Computed values

With hybrid DFT (HSE06), we obtain for Cr on Ti's site in tetragonal SrTiO3 [I4/mcm] (charge +1, spin 1/2, about C1 symmetry, nucleus: Cr with 6 O at 1.75 to 2.11 Å, part of the defect and with the most spin) (remark: not checked against measurements; some of the distortion may be the host's own) a ⁵³Cr quadrupole coupling constant of -3.33 MHz and an EFG asymmetry parameter η of 0.31.
With r²SCAN on HSE06 geometries, we obtain for Cr on Ge's site in rutile GeO2 [P42/mnm] (charge +1, spin 1/2, about D2h symmetry, nucleus: Cr with 6 O at 1.84 to 1.88 Å, part of the defect and with the most spin) (remark: not checked against measurements) a ⁵³Cr quadrupole coupling constant of -35.7 MHz.